Calculated properties

Task: estimate the r2SCAN molecular dynamics result for the recoil ejection of Cl from the surface of Si(100)-(2×1), with one H on each dimer atom, then modified (added HCl: 1.7 per nm²) (kick along the outward normal to the Cl atom, which has 1 Cl-Si bond to the surface and is outermost, 1.18 nm² cell at 0 K) (remark: not checked against measurements).
Answer: outward kinetic energy of the emitted chlorine atom far from the surface, estimated for a recoil of 4.899 eV 0.11 eV and outward kinetic energy of the emitted chlorine atom far from the surface, estimated for a recoil of 6.04 eV 1.49 eV